Computed values

At the r2SCAN0 level, cadmium silicon diphosphide chalcopyrite (remark: the highest polar mode's) shows a TO phonon at Γ of 499 cm⁻¹.
At the r2SCAN-L level, CsCl-type thallium monoiodide shows a TO phonon at Γ of 26.2 cm⁻¹. In experiments on it, the zone-centre TO phonon is 53 cm⁻¹ (CsCl type, infrared absorption).
According to BLYP, tetragonal calcium wolframate [I4_1/a, no. 88] (remark: the highest polar mode's) has a TO phonon at Γ of 755 cm⁻¹.
At the MS2 level, B2 caesium iodide shows a TO phonon at Γ of 54.7 cm⁻¹. Measurements on it find a zone-centre TO phonon of 62 cm⁻¹ (infrared reflectivity oscillator fit).
At the GGA-PBE level, scheelite-type calcium molybdenum oxide [I4_1/a, no. 88] (remark: the highest polar mode's) shows a TO phonon at Γ of 774 cm⁻¹.
According to vdW-DF3-opt2, zinc-blende ZnS [F-43m] has a TO phonon at Γ of 271 cm⁻¹. As measured, it has a zone-centre TO phonon of 271 cm⁻¹ (zincblende, 300 K).
According to PBE+U, β-manganous sulfide has a TO phonon at Γ of 268 cm⁻¹.
At the rev-vdW-DF2 level, AlN [F-43m] shows a TO phonon at Γ of 648 cm⁻¹. Measurements on AlN (F-43m) find a zone-centre TO phonon of 655 cm⁻¹ (zincblende).
According to B3LYP, CsCl-type TlBr [Pm-3m] (remark: negative for an imaginary frequency, so the structure is unstable in this method) has a TO phonon at Γ of -21.5 cm⁻¹. In experiments on TlBr (Pm-3m), the zone-centre TO phonon is 43 cm⁻¹ (table mostly at 300 K).
At the LDA level, common salt shows a TO phonon at Γ of 189 cm⁻¹. As measured, NaCl (Fm-3m) has a zone-centre TO phonon of 165 cm⁻¹ (300 K, absorption spectra).
According to revPBE, NaI [Fm-3m] has a TO phonon at Γ of 87.2 cm⁻¹. Measurements on NaI (Fm-3m) find a zone-centre TO phonon of 117 cm⁻¹ (infrared reflectivity oscillator fit).
According to LDA, rock-salt LiBr [Fm-3m] has a TO phonon at Γ of 196 cm⁻¹. Experiment gives it a zone-centre TO phonon of 170.9 cm⁻¹ (300 K).